First-principles data

* bare Ru(0001) vs. methylated a-SiO2 as a SiOCH model (2.8 nm⁻² Si-CH3, 1.4 nm⁻² OH), initial uptake of bis(ethylcyclopentadienyl)ruthenium after the inhibitor acetic acid (100 Pa; a layer with a one-molecule gap in each cell wherever it stays, which leaves SiOCH with none), P_prec = 10 Pa: transition-state theory on rev-vdW-DF2//r2SCAN+rVV10 (no better than guessing on published processes) (remark: this method missed its lab check on sticking probabilities; first steps on ideal surfaces, not a film's selectivity; one patch of a glass that a learned potential made; the slab may have a lower form; this approach missed its lab check on selectivity; uptake on Ru(0001) is rough; uptake on SiOCH may be too high) decadic logarithm of the uptake rate ratio r(Ru(0001))/r(SiOCH) at 250 °C 7.1, decadic logarithm of the uptake rate ratio r(Ru(0001))/r(SiOCH) at 350 °C 5.2